Q: What does fully quasi-harmonic phonons in HSE06 (with r²SCAN's k-mesh correction) give for MgZn3Se4 in P-43m?
A: The average linear thermal expansion coefficient at room temperature (HSE06, full QHA) is 7.9 ×10⁻⁶ K⁻¹.

Task: estimate the fully quasi-harmonic phonons in HSE06 (with r²SCAN's k-mesh correction) result for orthorhombic calcium hafnium oxide.
Answer: average linear thermal expansion coefficient at room temperature (HSE06, full QHA) 8.4 ×10⁻⁶ K⁻¹
As measured, it has a linear thermal expansion coefficient of 7.28 10⁻⁶/K (298 to 1273 K).

Task: estimate the fully quasi-harmonic phonons in HSE06 (with r²SCAN's k-mesh correction) result for spinel magnesium orthogermanate.
Answer: average linear thermal expansion coefficient at room temperature (HSE06, full QHA) 7.1 ×10⁻⁶ K⁻¹

Q: What does fully quasi-harmonic phonons in HSE06 (with r²SCAN's k-mesh correction) give for chalcopyrite AgAlSe2 in I-42d?
A: The average linear thermal expansion coefficient at room temperature (HSE06, full QHA) is 8.0 ×10⁻⁶ K⁻¹.

Task: estimate the fully quasi-harmonic phonons in HSE06 (with r²SCAN's k-mesh correction) result for indium(II) oxide (InO) in I4/mmm, tetragonal.
Answer: average linear thermal expansion coefficient at room temperature (HSE06, full QHA) 7.1 ×10⁻⁶ K⁻¹

Task: estimate the fully quasi-harmonic phonons in HSE06 (with r²SCAN's k-mesh correction) result for full-Heusler Fe2TiSi.
Answer: average linear thermal expansion coefficient at room temperature (HSE06, full QHA) 6.2 ×10⁻⁶ K⁻¹

Task: estimate the fully quasi-harmonic phonons in HSE06 (with r²SCAN's k-mesh correction) result for Hf3RhO in Cmcm, orthorhombic.
Answer: average linear thermal expansion coefficient at room temperature (HSE06, full QHA) 11.6 ×10⁻⁶ K⁻¹

Task: estimate the fully quasi-harmonic phonons in HSE06 (with r²SCAN's k-mesh correction) result for MgZn3Te4 in I-42m, tetragonal.
Answer: average linear thermal expansion coefficient at room temperature (HSE06, full QHA) 8.7 ×10⁻⁶ K⁻¹

Task: estimate the fully quasi-harmonic phonons in HSE06 (with r²SCAN's k-mesh correction) result for Mg2Si2As3P in C2, monoclinic.
Answer: average linear thermal expansion coefficient at room temperature (HSE06, full QHA) 4.2 ×10⁻⁶ K⁻¹

Q: What does fully quasi-harmonic phonons in HSE06 (with r²SCAN's k-mesh correction) give for CuInSnSe4 in I-4?
A: The average linear thermal expansion coefficient at room temperature (HSE06, full QHA) is 12.0 ×10⁻⁶ K⁻¹.

Q: What does fully quasi-harmonic phonons in HSE06 (with r²SCAN's k-mesh correction) give for lithium borocarbide (LiBC) in P63/mmc, hexagonal?
A: The average linear thermal expansion coefficient at room temperature (HSE06, full QHA) is 9.7 ×10⁻⁶ K⁻¹.

Task: estimate the fully quasi-harmonic phonons in HSE06 (with r²SCAN's k-mesh correction) result for SrMg2N2 in P-3m1, trigonal.
Answer: average linear thermal expansion coefficient at room temperature (HSE06, full QHA) 11.7 ×10⁻⁶ K⁻¹

Q: What does fully quasi-harmonic phonons in HSE06 (with r²SCAN's k-mesh correction) give for Al2GeTe in I-42d, tetragonal?
A: The average linear thermal expansion coefficient at room temperature (HSE06, full QHA) is 6.1 ×10⁻⁶ K⁻¹.

Q: What does fully quasi-harmonic phonons in HSE06 (with r²SCAN's k-mesh correction) give for Al2AsP in P-4m2?
A: The average linear thermal expansion coefficient at room temperature (HSE06, full QHA) is 3.7 ×10⁻⁶ K⁻¹.

Task: estimate the fully quasi-harmonic phonons in HSE06 (with r²SCAN's k-mesh correction) result for antifluorite diberyllium carbide.
Answer: average linear thermal expansion coefficient at room temperature (HSE06, full QHA) 6.8 ×10⁻⁶ K⁻¹
Measurements on Be2C (Fm-3m) find a linear thermal expansion coefficient of 10.4 10⁻⁶/K (mean from room temperature to between 540 and 980 C).

Task: estimate the fully quasi-harmonic phonons in HSE06 (with r²SCAN's k-mesh correction) result for chalcopyrite magnesium germanium diphosphide.
Answer: average linear thermal expansion coefficient at room temperature (HSE06, full QHA) 4.3 ×10⁻⁶ K⁻¹

Q: What does fully quasi-harmonic phonons in HSE06 (with r²SCAN's k-mesh correction) give for Y4Ni3Zn in Pmm2, orthorhombic?
A: The average linear thermal expansion coefficient at room temperature (HSE06, full QHA) is 13.5 ×10⁻⁶ K⁻¹.

Task: estimate the fully quasi-harmonic phonons in HSE06 (with r²SCAN's k-mesh correction) result for antifluorite dimagnesium silicide.
Answer: average linear thermal expansion coefficient at room temperature (HSE06, full QHA) 14.6 ×10⁻⁶ K⁻¹
Experimentally, it has a linear thermal expansion coefficient of 15.5 10⁻⁶/K.

Q: What does fully quasi-harmonic phonons in HSE06 (with r²SCAN's k-mesh correction) give for ScPdZn in Cmcm, orthorhombic?
A: The average linear thermal expansion coefficient at room temperature (HSE06, full QHA) is 12.9 ×10⁻⁶ K⁻¹.

Q: What does fully quasi-harmonic phonons in HSE06 (with r²SCAN's k-mesh correction) give for hafnium germanate (HfGeO4) in I41/a, tetragonal?
A: The average linear thermal expansion coefficient at room temperature (HSE06, full QHA) is 4.8 ×10⁻⁶ K⁻¹.

Q: What does fully quasi-harmonic phonons in HSE06 (with r²SCAN's k-mesh correction) give for calcium-ferrite-type CaGa2O4 in Pnma?
A: The average linear thermal expansion coefficient at room temperature (HSE06, full QHA) is 10.2 ×10⁻⁶ K⁻¹.

Q: What does fully quasi-harmonic phonons in HSE06 (with r²SCAN's k-mesh correction) give for MgHgTe2 in R3m?
A: The average linear thermal expansion coefficient at room temperature (HSE06, full QHA) is 7.1 ×10⁻⁶ K⁻¹.

Task: estimate the fully quasi-harmonic phonons in HSE06 (with r²SCAN's k-mesh correction) result for CaRu2C2 in Fddd, orthorhombic.
Answer: average linear thermal expansion coefficient at room temperature (HSE06, full QHA) 5.4 ×10⁻⁶ K⁻¹

Task: estimate the fully quasi-harmonic phonons in HSE06 (with r²SCAN's k-mesh correction) result for L12 Ni3Ge in Pm-3m, cubic.
Answer: average linear thermal expansion coefficient at room temperature (HSE06, full QHA) 14.2 ×10⁻⁶ K⁻¹